Calculated properties

At the r2SCAN level, chalcopyrite cadmium silicon arsenide shows a total magnetic moment per atom of 0.0 μ_B/atom.
According to r²SCAN+rVV10, cubic Ba$_{2}$AuBi [Fm-3m] has a calculated electronic band gap of 0.7 eV.
According to r2SCAN, Y7BiN7 [P4/mmm] has a mean atomic volume of 16 A^3/atom.
According to r2SCAN, rhombohedral Ba$_{9}$W$_{7}$O$_{27}$ [R-3m] has a bulk modulus of 132 GPa.
According to r2SCAN, monoclinic Cs$_{2}$KHgInTeS$_{3}$(100) surface [P2$_{1}$/c] (remark: perhaps lowered by a distortion) has a γ$_{surf}$ of 0.2 J m⁻².
At the r2SCAN level, Rb4Sc14Se14S7 [R3] shows a mean atomic volume of 26 A^3/atom.
According to HSE06, tetragonal calcium tungstate [I4$_{1}$/a] has a calculated minimum direct energy gap of 5.83 eV, a D$_{calc}$ of 6.05 g cm⁻³ and a formation energy with respect to competing phases of -115 meV atom⁻¹. In experiments on it, the density is 6.1 g/cm³ (scheelite, synthetic).
At the r2SCAN level, orthorhombic Mn$_{3}$FeNiBi$_{2}$ [Ima2] shows a mean atomic volume of 19 A^3/atom.
According to r2SCAN, orthorhombic BiAsO$_{3}$ [P2$_{1}$2$_{1}$2$_{1}$] has a bulk modulus of 42 GPa.
According to r2SCAN, Ba6La3Cu6Ta3O25 [Pmmm] has a mean atomic volume of 13 A^3/atom.
According to r2SCAN, TiNb2O3 [P4/mmm] has a formation energy from the elements of -2.4 eV per atom.
According to r2SCAN, LuSiO [R-3m] has a total magnetic moment per atom of 0.0 μ_B/atom.